Simulation summary

At the BEEF-vdW on rescaled rev-vdW-DF2 geometries level, Br-doped Mo(111) (one substitutional Br in the topmost layer) (Br shifts off the site during geometry optimization) (remark: the same calculation in rev-vdW-DF2 missed its lab check on pure metals; metastable, as the impurity lies lower away from the site) shows a substitution energy (Br taken from gaseous HBr minus ½ H2, Mo returned to solid Mo) of -1.45 eV and a segregation energy (from the like site 5.2 Å deep, negative if this site is favored) of -5.62 eV.

According to r2SCAN+rVV10, a freestanding (010)-oriented HfO2 thin film 6 cation layers thick, cut from the ferroelectric orthorhombic Pca2_1 phase (polar axis: c, adsorbed H2O: 2 per face, cell area: 26 Å²) (remark: not checked against measurements; sensitive to the arrangement of H) has a magnitude of the difference between its faces' vacuum levels of 0.00 eV and a change in ionisation energy from the bare film (from the bulk band edge, mean of both faces) of -0.59 eV.

According to HSE06 on r2SCAN geometries, an O atom (bonded to 2 In and 1 Ga; 2.39 Å from the defect) at interstitial H (charge -1; as H on metal; nearest metals Ga at 1.6 Å, Ga at 2.0 Å, In at 2.6 Å, Zn at 3.5 Å and Zn at 3.5 Å) in InGaZnO4 quenched into the amorphous state at 270 K ps⁻¹ (remark: such values missed their lab check; a learned potential made the glass; usually not the lowest form at this charge) has a quadrupole coupling C_Q of ¹⁷O of 6.01 MHz.

According to r2SCAN+rVV10, the reaction NH3(g) → NH2* + H* (dissociative adsorption) at facing atoms of two dimer rows (bare Si and bare Si) on bare Si(001) slab with 2×1 surface periodicity (2.36 nm² surface cell) (remark: the path was followed in a higher electronic state) has a change in the cell's outward dipole (with the products adsorbed, from the surface before the step) of 0.31 e Å.

At the r2SCAN+rVV10//rev-vdW-DF2 level, loss of the CH3C(CH2)CHC(CH2)CH2 ligand from Ru(CH3C(CH2)CHC(CH2)CH2)* to the Ru(10-15) surface, leaving Ru* (remark: this method puts whole depositions too far uphill) shows a reaction energy (each species adsorbed separately) of -0.20 eV.

At the DFT-PBEsol level, boron monoarsenide (BAs) (F-43m) (tensile loading in the [110] direction, uniaxial stress state) shows a true tensile stress (at 15% tensile strain) of 28.3 GPa, a true tensile stress (at 17.5% tensile strain) of 30.3 GPa, a true tensile stress (at 20% tensile strain) of 31.7 GPa, a true tensile stress (at 22.5% tensile strain) of 32.4 GPa, a true tensile stress (at 25% tensile strain) of 32.3 GPa and a true tensile stress (at 27.5% tensile strain) of 32.1 GPa.

At the ωB97X-D3(BJ) level, the transition state of the gas-phase oxidative addition Ir(EtCp) + CH3OH → IrH(CH3O)(EtCp) (triplet pathway) shows a magnitude of the imaginary frequency of 1327 cm-1, a total Hirshfeld charge on the first reactant's atoms of 0.05 e and a net spin population on the first reactant's atoms of 1.69.

At the HSE06+rVV10 on r2SCAN+rVV10 geometries level, one Ti atom on defect-free freestanding single-layer 1H-MoTe2 (remark: not checked against measurements; assumes that the spin changes freely) shows a barrier to pass through the sheet from its deepest site of 3.61 eV.

At the optB88-vdW//rev-vdW-DF2 level, the reaction Si3H8* → SiH3SiH2* + SiH3* on Ni/Si-terminated NiSi(010) (axes b < a < c) (remark: the same calculation in rev-vdW-DF2 missed its lab check; an adsorbate has partly split) shows an activation barrier from the adsorbed reactant of 0.93 eV.

According to rev-vdW-DF2, NO adsorbed on N/Ti-terminated TiN(100) (1.07 nm² surface supercell) (remark: not checked against measurements) has a mean adsorption energy per adsorbate (negative if bound) (16.8 per nm²) of -1.28 eV.

According to scalar-relativistic ωB97M-V, an isolated pair of neutral Ar and Y atoms (lowest electronic state found, relative to the separate atoms) (remark: not checked against measurements) has an interaction energy (3.25 Å apart) of 0.109 eV and an interaction energy (3.5 Å apart) of 0.054 eV.

According to r2SCAN+rVV10, a C atom (in C8H10O2Ru; bonded to O and Ru, and to 2 W of the surface) of the adsorbed product of the step Ru(dmbd)(CO)3 → Ru(dmbd)(CO)2* + CO* (dmbd = 2,3-dimethylbutadiene) on bare W(110) (coverage 0.88 per nm²) (remark: the product may have lower forms) has a bond length C-O of 1.27 Å, a bond length C-Ru of 1.95 Å, a shortest bond length C-W (to the surface) of 2.17 Å, a longest bond length C-W (to the surface) of 2.29 Å and a height above the adsorbate-free surface's top heavy atom of 1.8 Å.

According to scalar-relativistic MP2, a neutral S atom interacting with a neutral Ba atom in vacuum (for the lowest-energy unrestricted determinant found) (remark: unlike r2SCAN's) has a net number of unpaired spins (1.3 Å apart) of 0.00.

At the ωB97M-V//ωB97X-D3(BJ) level, gas-phase decomposition of the TaCl4(OSiH3)⁻ anion to SiH3O⁻ and neutral TaCl4 (remark: not checked against measurements) shows a dissociation energy at 0 K of 3.89 eV.

At the transition-state theory on HSE06-D3(BJ)//r2SCAN+rVV10 level, the reaction O-H* + Hf(OiPr)4 → O-Hf(OiPr)3* + iPrOH (Hf(OiPr)4 = tetraisopropoxohafnium) at a full inhibitor layer of bis(dimethylamino)dimethylsilane (bound by SiMe2(NMe2)2 + H* → SiC4H12N* + C2H7N; 2.1 per nm²), less one molecule per cell, on amorphous SiO2 film surface with an areal OH density of 4.1/nm² (1.45 nm² slab cell, gas phase at 10 Pa) (remark: not checked against measurements; one patch of a glass that a learned potential made; the reference layer relaxed to a lower form; the separated products may be too high; the slab has a lower form; with estimated vibrations) shows a Arrhenius activation energy of desorption of the gaseous product (250 °C) of 0.78 eV and a log10 of the rate constant of desorption of the gaseous product in s⁻¹ (250 °C) of 10.1.

At the ωB97M-V//PBE0-D3(BJ) level, the gas-phase reaction AlH2(iPr-amd) → AlH(CH3CH(CH3)NC(CH2)NCH(CH3)CH3) + H2 (iPr-amd: N,N'-diisopropylacetamidinate) (remark: not checked against measurements) shows a reaction enthalpy at 298 K of 159.7 kJ/mol.